Task: estimate the DD-PBE0 on HSE06 geometries result for a N_O center in bixbyite In2O3 (charge +3, spin 1, about C1 symmetry, nucleus: In with 5 O at 2.09 to 2.19 Å, 3.43 Å from the atom with the most spin).
Answer: quadrupole coupling eQVzz/h of ¹¹⁵In 307 MHz and net spin on the atom (in its Voronoi cell) 0.005 electrons